Within LDA, a (11-20) slab of ordered Sc0.5Al0.5N [R-3m, no. 166] (film thickness 7.6 Å) (remark: doubtful: it includes the strain energy of another functional's geometry) is found to have a surface energy of 3.09 J/m². Within PET-OMat-S (machine-learned potential), a (010) slab of PbSi2Ge3 [Imm2, no. 44] (film thickness 6.1 Å) is found to have a surface energy of 0.84 J/m². Within PET-OMAD-S (machine-learned potential), a (110) slab of chalcopyrite GaAgS2 (film thickness 5.9 Å) is found to have a surface energy of 0.42 J/m². Within PBE, a (001) slab of Zr2HfN3 [I4/mmm, no. 139] (film thickness 20.6 Å) is found to have a surface energy of 1.44 J/m². Within PBEsol, a (100) slab of SrCl2 [Pnnm, no. 58] (film thickness 13.2 Å) is found to have a surface energy of 0.26 J/m². Within PBEsol, the (11-20) surface of Bh CoPt [P-6m2] (5.4 Å film) is found to have a surface energy of 2.43 J/m². A (001) slab of ordered Ge0.5Sn0.5O2 [P2_1/c, no. 14] (film thickness 5.1 Å) was studied in rigid-ion Morse (force field), where its surface energy equals 1.89 J/m². A (11-20) slab of layered hexagonal AlN (film thickness 8.3 Å) was studied in PET-MAD-S 1.6 (machine-learned potential), where its surface energy equals 2.27 J/m². Within r2SCAN, a (010) slab of GaIn4As2Sb3 [Cm, no. 8] (film thickness 4.4 Å) is found to have a surface energy of 0.38 J/m². Within PET-OMat-S (machine-learned potential), a (10-11) slab of PdIr [R-3m, no. 166] (film thickness 4.8 Å) is found to have a surface energy of 1.85 J/m². Within LAK, a (110) slab of LiI [Fm-3m, no. 225] (film thickness 10.5 Å) (remark: doubtful: it includes the strain energy of another functional's geometry) is found to have a surface energy of 0.21 J/m². Within r2SCAN, a (101) slab of Pt2Si [I4/mmm, no. 139] (film thickness 9.9 Å) (remark: doubtful: it includes the strain energy of another functional's geometry) is found to have a surface energy of 1.36 J/m². A (0001) slab of Pd2Rh [P-3m1, no. 164] (film thickness 13.5 Å) was studied in LDA (remark: doubtful: it includes the strain energy of another functional's geometry), where its surface energy equals 1.92 J/m². A (001) slab of B1 PbTe (film thickness 16.1 Å) was studied in LDA (remark: doubtful: it includes the strain energy of another functional's geometry), where its surface energy equals 0.35 J/m². In experiments on Ag (Fm-3m), the mean surface energy is 1.14 J/m². A (0001) slab of hcp Ag (film thickness 9.5 Å) was studied in PET-MAD-S 1.6 (machine-learned potential), where its surface energy equals 0.90 J/m². Within PET-MAD-S 1.6 (machine-learned potential), a (010) slab of B27-TiB (film thickness 9.1 Å) is found to have a surface energy of 3.27 J/m². A (110) slab of LaB6 [Pm-3m, no. 221] (film thickness 8.8 Å) was studied in PET-MAD-S 1.6 (machine-learned potential), where its surface energy equals 2.75 J/m². Measurements on CdO (Fm-3m) find a mean surface energy of 0.5 J/m² (rough surface enthalpy from heat of dissolution of powder, heat of solution calorimetry). The (001) surface of CdO [Fm-3m] (18.8 Å film) was studied in PBEsol, where its surface energy equals 0.68 J/m². Experiment gives the (110) surface of GaP (F-43m) a surface energy of 1.9 J/m² (zinc-blende, (110) face). The (110) surface of zinc-blende GaP [F-43m] (15.4 Å film) was studied in PBE, where its surface energy equals 0.75 J/m². In the lab, Si3N4 (phase not stated) shows a mean surface energy of 1.8 J/m² (clean powder). A (0001) slab of β-Si3N4 (film thickness 5.9 Å) was studied in non-SCC DFTB (tight binding), where its surface energy equals 1.60 J/m². A (100) slab of NbYO4 [P2_1, no. 4] (film thickness 10.2 Å) was studied in rSCAN (remark: doubtful: it includes the strain energy of another functional's geometry), where its surface energy equals 1.18 J/m². A (11-20) slab of AlGa2In2P5 [R3m, no. 160] (film thickness 7.9 Å) was studied in PBEsol, where its surface energy equals 0.74 J/m². Within r2SCAN, a (110) slab of Sn4Ni3 [C2/m, no. 12] (film thickness 7.7 Å) (remark: doubtful: it includes the strain energy of another functional's geometry) is found to have a surface energy of 1.18 J/m². Within PET-OMAD-S+D3(BJ) (machine-learned potential), the (100) surface of In3P2Sb [I-4m2] (6.6 Å film) is found to have a surface energy of 0.83 J/m².